{"compound": "rhombohedral GaInO4Zn", "space_group": "R3m", "system": "-4.5% uniaxial strain along [11-20]", "method": "PET-OMat-S (machine-learned potential)", "energy relative to the unstrained cell [meV/atom]": 12.64, "uniaxial stress, positive in tension [GPa]": -7.486}
{"compound": "orthorhombic Al4AsNP2", "space_group": "Pmm2", "system": "+0.5% uniaxial strain along [001]", "method": "LDA", "energy relative to the unstrained cell [meV/atom]": 0.087, "uniaxial stress, positive in tension [GPa]": 0.372}
{"compound": "orthorhombic BaO3Ti", "space_group": "Amm2", "system": "+0.75% shear strain between [001] and [010]", "method": "PET-OMat-S (machine-learned potential)", "energy relative to the unstrained cell [meV/atom]": 0.034, "shear stress [GPa]": 0.092}
{"compound": "trigonal Ga4S3Te", "space_group": "P3m1", "system": "-2.25% biaxial strain in the (0001) plane, other dimensions held", "method": "r²SCAN+D3(BJ)", "energy relative to the unstrained cell [meV/atom]": 10.74, "mean in-plane stress, positive in tension [GPa]": -3.403}
{"compound": "trigonal CdMgS3Zn", "space_group": "P3m1", "system": "-2.4% biaxial strain in the (0001) plane", "method": "r²SCAN", "energy relative to the unstrained cell [meV/atom]": 9.746, "mean in-plane stress, positive in tension [GPa]": -2.862}
{"compound": "tetragonal Bi2Mg2Sr", "space_group": "I4/mmm", "system": "-2% biaxial strain in the (001) plane", "method": "PBEsol", "energy relative to the unstrained cell [meV/atom]": 5.019, "mean in-plane stress, positive in tension [GPa]": -1.458}
{"compound": "tetragonal AlP", "space_group": "P42/mnm", "system": "-3% biaxial strain in the (100) plane", "method": "r²SCAN", "energy relative to the unstrained cell [meV/atom]": 13.99, "mean in-plane stress, positive in tension [GPa]": -3.402}
{"compound": "orthorhombic O4SnW", "space_group": "Pnna", "system": "+0.75% biaxial strain in the (100) plane", "method": "r²SCAN", "energy relative to the unstrained cell [meV/atom]": 0.871, "mean in-plane stress, positive in tension [GPa]": 1.382}
{"compound": "A15 SnTa3", "system": "-0.5% uniaxial strain along [111]", "method": "PBEsol", "remark": "doubtful: a reported test of magnetic order or of stability may not show what is said of it", "energy relative to the unstrained cell [meV/atom]": -0.336, "uniaxial stress, positive in tension [GPa]": 0.732}
{"compound": "monoclinic AsPPdRb2", "space_group": "P21/m", "system": "+1.2% biaxial strain in the (001) plane", "method": "PET-MAD-S 1.6 (machine-learned potential)", "energy relative to the unstrained cell [meV/atom]": 0.647, "mean in-plane stress, positive in tension [GPa]": 0.307}
{"compound": "trigonal As2Na2Th", "space_group": "P-3m1", "system": "+2.4% biaxial strain in the (11-20) plane", "method": "vdW-DF-cx", "energy relative to the unstrained cell [meV/atom]": 7.516, "mean in-plane stress, positive in tension [GPa]": 1.846}
{"compound": "zinc-blende BeTe", "system": "+2.25% shear strain between [110] and [001]", "method": "PBEsol", "energy relative to the unstrained cell [meV/atom]": 1.766, "shear stress [GPa]": 1.143}
{"compound": "chalcopyrite BCuSe2", "system": "-3% uniaxial strain along [110]", "method": "PET-MAD-S 1.6 (machine-learned potential)", "energy relative to the unstrained cell [meV/atom]": 6.923, "uniaxial stress, positive in tension [GPa]": -4.363}
{"compound": "trigonal Ag2CuPt3", "space_group": "P-3m1", "system": "+1% uniaxial strain along [11-20]", "method": "EAM (force field)", "energy relative to the unstrained cell [meV/atom]": 0.819, "uniaxial stress, positive in tension [GPa]": 1.770}
{"compound": "MgPbSn4Se6", "space_group": "P2/m", "system": "+3.6% shear strain between [001] and [010]", "method": "HISS", "energy relative to the unstrained cell [meV/atom]": 4.722, "shear stress [GPa]": 1.537}
{"compound": "tetragonal AgIn3Sb2Te2", "space_group": "P-4m2", "system": "+3% biaxial strain in the (001) plane, other dimensions held", "method": "GAM", "energy relative to the unstrained cell [meV/atom]": 12.33, "mean in-plane stress, positive in tension [GPa]": 1.688}
{"compound": "tetragonal AlAs", "space_group": "P42/mnm", "system": "-2.4% uniaxial strain along [110]", "method": "PBEsol", "energy relative to the unstrained cell [meV/atom]": 2.874, "uniaxial stress, positive in tension [GPa]": -1.554}
{"compound": "Si2CN4", "space_group": "Aea2", "system": "-1% biaxial strain in the (001) plane", "method": "PBEsol", "energy relative to the unstrained cell [meV/atom]": 3.328, "mean in-plane stress, positive in tension [GPa]": -3.848}
{"compound": "tetragonal LiO4RbW", "space_group": "I-4", "system": "-3.6% uniaxial strain along [001], other dimensions held", "method": "r²SCAN", "energy relative to the unstrained cell [meV/atom]": 2.419, "uniaxial stress, positive in tension [GPa]": -1.245}
{"compound": "1T-SnSe2", "space_group": "P-3m1", "system": "+2.25% uniaxial strain along [1-100]", "method": "PET-MAD-S 1.6+D3(BJ) (machine-learned potential)", "energy relative to the unstrained cell [meV/atom]": 3.596, "uniaxial stress, positive in tension [GPa]": 1.915}
{"compound": "tetragonal CaS4Sr3", "space_group": "P4/mmm", "system": "+3% biaxial strain in the (100) plane, other dimensions held", "method": "r²SCAN", "energy relative to the unstrained cell [meV/atom]": 18.26, "mean in-plane stress, positive in tension [GPa]": 3.427}
{"compound": "tetragonal BaCu2F2S2Sr", "space_group": "P4mm", "system": "+3.6% shear strain between [110] and [001]", "method": "PET-MAD-S 1.6 (machine-learned potential)", "energy relative to the unstrained cell [meV/atom]": 2.608, "shear stress [GPa]": 1.330}
{"compound": "cubic Na3Sb", "space_group": "Fm-3m", "system": "-0.5% uniaxial strain along [001]", "method": "MACE-MPA-0 (machine-learned potential)", "energy relative to the unstrained cell [meV/atom]": 0.010, "uniaxial stress, positive in tension [GPa]": -0.024}
{"compound": "monoclinic AlO3Sc", "space_group": "P21/m", "system": "+3% biaxial strain in the (100) plane", "method": "LDA", "energy relative to the unstrained cell [meV/atom]": 15.61, "mean in-plane stress, positive in tension [GPa]": 7.173}